Calculated properties

We ran ωB97M-V//ωB97X-D3(BJ) on the gas-phase dissociation SeH(SMe)⁺ → Se(SMe) + H⁺ (remark: not checked against measurements) and found that its 0 K dissociation energy is 7.90 eV.

We ran ωB97M-V//ωB97X-D3(BJ) on the gas-phase dissociation NiPr⁺ (rearranged) → CH3CHN + CH3⁺ (parent molecule: isopropylnitrene) (remark: not checked against measurements) and found that its 0 K dissociation energy is 4.21 eV.

When the gas-phase dissociation CF3COMe⁻ → CH3C(O)CF2⁻ + F (parent molecule: 1,1,1-trifluoroacetone) is calculated with ωB97M-V//ωB97X-D3(BJ) (remark: not checked against measurements), the 0 K dissociation energy is 3.56 eV.

We ran ωB97M-V//ωB97X-D3(BJ) on W(PF3)3⁻(g) → W(PF3)2(g) + PF3⁻(g) (remark: not checked against measurements) and found that its 0 K dissociation energy is 5.29 eV.